a single Sb adatom on unpassivated Ti-terminated TiN(111) was studied in RPBE (remark: not checked against measurements; the program warned about an electronic state; the slab's magnetism may be an artefact), where its adsorption energy from the free atom (negative if bound) equals -4.160 eV.

A C atom (bonded to 3 H and N; C-N 1.44 Å; one of 7 alike) of intact adsorbed Sn(NMe2)4 on bare monoclinic HfO2(-111) (coverage 0.76 per nm²) was studied in HSE06 ΔSCF on r²SCAN+rVV10 geometries (remark: its lab check passed, but had no case like this), where its core-level C 1s binding energy (from the vacuum level of the adsorbate-free surface, calibrated to one measured line) equals 290.19 eV.

Within DD-RSH-CAM, the Ru_Mg defect in ordered Mg0.125Zn0.875Se in F-43m (atomically ordered alloy) is found to have an emission width at 300 K (hole capture at charge -1) of 0.24 eV.

Within r²SCAN with HSE06 band edges, Ce on Si's site in ZrSiO4 in I41/amd (remark: not checked against measurements) is found to have a zero phonon line (hole capture at charge -1) of 4.76 eV, a relaxation energy (hole capture at charge -1) of 0.94 eV, a mean phonon energy (hole capture at charge -1) of 76 meV, a lower bound on the Huang Rhys factor (hole capture at charge -1) of 12.4, a classical barrier to nonradiative capture (hole capture at charge -1) of 3.88 eV and an emission width at 300 K (hole capture at charge -1) of 0.66 eV.